Calculated properties

ScInS3 (Cmc21); HSE06; magnetization M: 0.0 Bohr magnetons per atom
Hg2Mo2O7 (P-1, triclinic), (0 1 0)-oriented surface; r2SCAN; γ_surf: 0.3 J m-2
ScAu4In (C2/m, monoclinic); r2SCAN; bulk modulus B: 116 GPa
sulvanite-type Cu3TaS4; HSE06; computed direct band gap: 3.44 eV
CuGePS (Pca21, orthorhombic); r²SCAN+rVV10; atomic volume: 19 Å3/atom
CuHg2InSe4 (Cm, monoclinic); HSE06; computed direct band gap: 0.24 eV; computed band-gap energy (incl. SOC): 0.19 eV
Ti2Si2O7 (C2/m); r2SCAN; mass density: 3.61 g/cm³; energy relative to competing phases: 37 meV/atom; cohesive energy (E_coh): 6.54 eV/atom
ZrFe3Si2 (P6/mmm, hexagonal), (21-32)-oriented surface; r2SCAN; γ_surf: 2.3 J m-2
SrRh2Ga2 (Fddd, orthorhombic), (1 1 0)-oriented surface; r2SCAN; work function Φ: 3.7 eV
Fe2Co3Si (P-3m1, trigonal), double counting: fixed, bands: r2scan, kelvin: 600; r²SCAN+DMFT at 600 K with a fixed double counting; change in resistivity ρ on lowering the assumed scattering rate from Γ to Γ/10: 8 %; S²σ (paramagnetic, DMFT, T = 600 K): 3.5 μW/(cm K²); paramagnetic DMFT electronic thermal conductivity at 600 K: 9.6 W/(m·K)
Sr6Y2Al4O15 (C2, monoclinic); the Bethe-Salpeter equation for an X-ray absorption spectrum (on r²SCAN's bands) (remark: at one of O's 8 sites); Bethe–Salpeter O 1s photoabsorption cross section at the lowest-energy peak: 1.94 Mb
WTeS (P-3m1, trigonal); r²SCAN+D4; BTE-calculated LTC along the a axis at room temperature using r2SCAN: 44.01 W/(m·K); κ_lat,b (300 K, BTE, r2SCAN): 44.01 W/(m·K); r2SCAN BTE lattice thermal conductivity along c at room temperature: 1.36 W/(m·K); Γ_4ph/Γ_total of heat-carrying phonons at room temperature (r2SCAN, BTE): 3.0 %; r2SCAN BTE mean free path Λ50 at 50% thermal conductivity accumulation at room temperature: 136.3 nm; Tr(κL)/3 of the isotopically pure material at room temperature (BTE, r2SCAN functional): 31.89 W/(m·K)